At the ωB97M-V//r2SCAN+rVV10 level, the reaction [C2H2N3]* + HfCl4 → Cl* + [C2H2N3]HfCl3 at a full inhibitor layer of 1,2,4-triazole (bound by triazole + OH* → C2H2N3* + H2O; 3.4 per nm²) on amorphous SiO2 with 4.1×10¹⁴ OH/cm² (1.45 nm² periodic slab model) (remark: not checked against measurements; one patch of a glass that a learned potential made; the slab has a lower form) shows a reaction energy from the separated reactants to the adsorbed products of -0.71 eV and an overall reaction energy, separated reactants to separated products of 0.25 eV. At the r2SCAN on r2SCAN+rVV10 geometries level, the reaction Si-H + NH3 → Si-NH2 + H2 of one molecule with one Si-H bond in amorphous hydrogenated silicon carbide (a-SiC:H) containing 42 at.% hydrogen (Si40C44H60 model) (at one 1.49 Å bond picked as typical, with the attacked Si bonded to 1 H, 2 C and 1 Si, and the leaving H to 1 Si) (remark: the same calculation in r2SCAN+rVV10 missed its lab check on reaction energies; the glass is a bond-switching model) shows a reaction energy ΔE (from the isolated molecule and bare glass, byproduct released as gas, negative if favorable) of -0.05 eV. According to RPBE//r2SCAN+rVV10, the etch step *WCl3 + *Cl → WCl4(g) (the W is an adatom, and takes Cl from the terrace) on W(110) with 5.3 Cl per nm² on its terrace (1.13 nm² cell) (remark: not checked against measurements; a structure isn't fully relaxed) has a reaction energy to the adsorbed product in its most stable configuration found of 0.04 eV. According to optB88-vdW//rev-vdW-DF2, the reaction CH3N(C)CH* → CH3NC* + CH* on Ni(111) (remark: not checked against measurements) has a ΔE of reaction with adsorbates at infinite separation of -0.86 eV. According to r2SCAN+rVV10//rev-vdW-DF2, the elementary step SiH3* + * → SiH2* + H* on Ru(10-11) (remark: not checked against measurements) has a ΔE of reaction with adsorbates at infinite separation of -0.32 eV. According to RPBE//rev-vdW-DF2, the elementary step *MoOCl3 + *BH2 → *MoOCl2 + *BH2Cl on the Mo(110) surface (remark: this method puts whole depositions too far uphill) has a ΔE of reaction with adsorbates at infinite separation of 0.27 eV. At the optB88-vdW//r2SCAN+rVV10 level, the reaction [C2H5O]* + MoOCl4 → Cl* + [C2H5O]MoOCl3 at a full inhibitor layer of ethanol (bound by EtOH → C2H5O* + ½ H2; 6.7 per nm²) on bare TiN(100) slab (1.78 nm² periodic slab model) (remark: not checked against measurements) shows an overall reaction energy, separated reactants to separated products of -0.40 eV. At the RPBE//rev-vdW-DF2 level, the dissociation of adsorbed CHNH2 into adsorbed NH2 and CH on the Si-terminated CoSi2(111) surface (remark: not checked against measurements) shows a ΔE of reaction with adsorbates at infinite separation of -0.07 eV. At the HSE06-D3(BJ)//r2SCAN+rVV10 level, the reaction [C4H6O2]H* + RuO4 → [C4H6O2]ORuO2(OH)* at a full inhibitor layer of butanoic acid (bound by nPrCOOH + NH2* → C4H7O2* + NH3; 4.3 per nm²), less one molecule per cell, on a-Si3N4 with 4.3 NH2/nm² and 4.3 NH/nm² (1.16 nm² periodic slab model) (remark: not checked against measurements; its edge-sharing tetrahedra may be unusually reactive; one patch of a glass that a learned potential made; the slab has a lower form) shows a reaction energy from the separated reactants to the adsorbed products of -1.78 eV. According to RPBE//rev-vdW-DF2, the reaction MoH2Cp2* → MoH2(cyclo[CCHCHCHCH])(Cp)* + H* on Si-terminated Mo5Si3(110) (remark: this method puts whole depositions too far uphill) has a ΔE of reaction with adsorbates at infinite separation of -0.53 eV. At the r2SCAN+rVV10//rev-vdW-DF2 level, Cl atom transfer from adsorbed SiCl2N(CH3)2 to the Si-terminated Mo3Si(110) surface, leaving SiClN(CH3)2* (remark: not checked against measurements) shows a ΔE of reaction with adsorbates at infinite separation of 0.08 eV. According to RPBE//rev-vdW-DF2, the splitting of surface-bound SiH into hydrogen and silicon adatoms on the (111) face of rhodium already carrying 7.0 SiCl per square nanometer (periodic surface cell of 1.01 square nanometres) (remark: not checked against measurements) has a ΔE of reaction with adsorbates at infinite separation of 0.21 eV. At the rev-vdW-DF2 level, the surface reaction CH3NH_ads → CH3N_ads + H_ads on C54-type TiSi2(131) terminated by both Si and Ti atoms (axis convention a < b < c) (remark: not checked against measurements) shows a ΔE of reaction with adsorbates at infinite separation of -0.41 eV. According to r2SCAN+rVV10//rev-vdW-DF2, the reaction Al(C2H5)2(acac)* → Al(C2H5)(acac)* + C2H5* on Al/Rh-terminated RhAl(110) (acac: acetylacetonate) (remark: this method puts whole depositions too far uphill) has a ΔE of reaction with adsorbates at infinite separation of -0.36 eV. According to rev-vdW-DF2//r2SCAN+rVV10, the etch step (*Ge)(*Si)(*SiF)SiF → the surface without it + SiF2(g) (SiF2 leaving, with its neighbour's F; Ge in place of one of the site's Si neighbours) on Si(100)(2×1)-F, one F atop each dimer atom (in-plane supercell area: 1.18 nm2) (remark: r2SCAN+rVV10 missed its lab check on desorption; for the first to leave a perfect terrace) has a reaction energy to the separated products of 3.92 eV. At the r2SCAN+rVV10//rev-vdW-DF2 level, the reaction Al(C2H5)2(acac)* → Al(C2H5)(acac)* + C2H5* on Al/Ir-terminated IrAl(110) (acac: acetylacetonate) (remark: this method puts whole depositions too far uphill; a bond is so stretched that an adsorbate may be little more than its pieces) shows a ΔE of reaction with adsorbates at infinite separation of -0.71 eV. At the rev-vdW-DF2//r2SCAN+rVV10 level, the reaction H* + H* → H2(g) (recombinative desorption) at the two atoms of one dimer (Ge-H and Ge-H) on otherwise clean Si(001)-(2×1) with a Ge top layer (2.36 nm² simulation cell) (remark: not checked against measurements; other bonds change too; the surface rearranged as it relaxed) shows a reaction energy to the separated products of 0.92 eV, an energy of reaction to the adsorbed products (desorption not included) of 0.85 eV and a product desorption energy of 0.07 eV. At the rev-vdW-DF2 level, the reaction Nb(CH3)Cl2* → Nb(CH3)Cl* + Cl* on Si-terminated NbSi2(10-12) (remark: this method puts whole depositions too far uphill; the surface itself rearranges) shows a ΔE of reaction with adsorbates at infinite separation of -0.02 eV. According to RPBE//rev-vdW-DF2, the dissociation of adsorbed CCCC to adsorbed CCC and C on the Al termination of γ-TiAl(110) (remark: not checked against measurements) has a ΔE of reaction with adsorbates at infinite separation of -0.59 eV. At the r2SCAN+rVV10 level, the reaction [C6H6N]* + Ru(tmm)(CO)3 → [C6H6N]Ru(tmm)(CO)2* + CO (Ru(tmm)(CO)3 = tricarbonyl(trimethylenemethane)ruthenium) at a full inhibitor layer of aniline (bound by aniline + OH* → C6H6N* + H2O; 2.7 per nm²), less one molecule per cell, on amorphous TiO2 with 4.1×10¹⁴ OH/cm² (1.46 nm² periodic slab model) (remark: not checked against measurements; one patch of a glass that a learned potential made) shows a reaction energy from the separated reactants to the adsorbed products of 0.37 eV and an overall reaction energy, separated reactants to separated products of 0.49 eV. According to RPBE//rev-vdW-DF2, bond scission in Ta(CH3)2(NH3)Cl2* to give Ta(CH3)(NH3)Cl2* and CH3* on the N-terminated ε-TaN(10-11) slab (remark: this method puts whole depositions too far uphill) has a ΔE of reaction with adsorbates at infinite separation of -0.57 eV. At the RPBE//rev-vdW-DF2 level, the conversion of Mo(NH2)I4* and H* to Mo(NH2)I3* and HI* on the mixed Mo–N termination of β-Mo2N(001) (remark: this method puts whole depositions too far uphill; the program warned about an electronic state; close to its periodic image, so may depend on the cell's size) shows a ΔE of reaction with adsorbates at infinite separation of 1.08 eV. According to optB88-vdW//rev-vdW-DF2, the reaction MoF6* + Si* → MoF5* + SiF* on Si-terminated hexagonal MoSi2(10-11) (remark: this method puts whole depositions too far uphill; the surface itself rearranges) has a ΔE of reaction with adsorbates at infinite separation of -0.87 eV. According to r2SCAN+rVV10, the reaction O-H* + Hf(NEtMe)4 → O-Hf(NEtMe)3* + HNEtMe (Hf(NEtMe)4 = tetrakis(ethylmethylamido)hafnium) at a full inhibitor layer of bis(dimethylamino)dimethylsilane (bound by SiMe2(NMe2)2 + H* → SiC4H12N* + C2H7N; 1.7 per nm²) on amorphous HfO2 with 6.7×10¹⁴ OH/cm² (1.19 nm² periodic slab model) (remark: not checked against measurements; a surface atom is drawn up, over an unknown barrier; one patch of a glass that a learned potential made) has a reaction energy from the separated reactants to the adsorbed products of -0.29 eV and an overall reaction energy, separated reactants to separated products of 0.23 eV.